* InAl3N2As2 in Cm: r²SCAN+D3(BJ) formation energy -0.47 eV per atom
* Ga2O4Zn in Imma: PBEsol formation energy -1.80 eV per atom
* MoRuTi2 in P4/mmm: HSE06 formation energy -0.48 eV per atom
* AlNiRhTi in F-43m: optB88-vdW formation energy -0.78 eV per atom
* Ni2ReTi3 in P4/mmm: HSE06 formation energy -0.41 eV per atom
* AsIn6PS4 in C2/m: PBEsol formation energy -0.37 eV per atom
* Ba2SrH3O3Br3 in R3: r²SCAN+D4 formation energy -2.28 eV per atom
* YPt2B2C in I4/mmm: LDA (remark: doubtful: it includes the strain energy of another functional's geometry) formation energy -0.65 eV per atom
* Ti4W in I4/m: AM05 (remark: doubtful: it includes the strain energy of another functional's geometry) formation energy 0.04 eV per atom
* Au3W in P4/nmm: MACE-MPA-0 (machine-learned potential) formation energy 0.19 eV per atom
* InMg2NaS2Se2 in Fmm2: PET-OMAD-S (machine-learned potential) formation energy -1.05 eV per atom
* Ba5O2S4Sr in C2/m: HSE06 formation energy -2.33 eV per atom
* Pb5SSe4 in C2/m: HSE06 formation energy -0.60 eV per atom
* YLuCu2Te4 in P2/m: PET-OMat-S (machine-learned potential) formation energy -0.87 eV per atom
* NiRhTi2 in P4/mmm: PBEsol formation energy -0.56 eV per atom
* AlCuHfRh in F-43m: MS0 formation energy -0.72 eV per atom